First-principles data

Ba2FeInO5 in Cmc2_1 by r2SCAN+U → In rms displacement from equilibrium along a, ⟨u_a²⟩^(1/2), at 298 K 0.070 Å, rms displacement u_rms of In along [010] at T = 298 K 0.082 Å, root-mean-square displacement of indium along the c axis at 298 K 0.083 Å, O rms displacement from equilibrium along a, ⟨u_a²⟩^(1/2), at 298 K 0.089 Å, rms displacement u_rms of O along [010] at T = 298 K 0.100 Å, root-mean-square displacement of oxygen along the c axis at 298 K 0.097 Å